At the B3LYP-D4/C-PCM with 12 explicit outer waters level, aqueous [Co(C6H5O3)(H2O)4]⁺ (octahedral, quartet, ligand bound by 1 carbonyl O and 1 phenolic O; ligand, in any protonation state: maltolate) shows a mean bond length from Co to the ligand's phenolic O of 2.056 Å, a mean bond length from Co to the ligand's carbonyl O of 2.178 Å, a mean bond length from Co to water of 2.147 Å, a number of hydrogen bonds donated to the outer waters of 8 and a number of hydrogen bonds accepted from the outer waters of 5.